Calculated properties

Crystal	Symmetry	Functional	Lowest Γ-point phonon frequency excluding acoustic modes (imaginary reported as negative) [cm^-1]
TiCo2Ni	No. 123	AM05	199.4